DFT results

Ti5Si in R32, (01-12) surface, ending in half a plane of TiSi over Ti by r²SCAN => outer atoms move out from slab middle (Si) -0.30 Å, outer atoms move out from slab middle (Ti) -0.11 Å
(010)-oriented silver zinc phosphate surface in P21/c, monoclinic, terminated by ZnO2 over O by r²SCAN => calculated gap at face 2.00 eV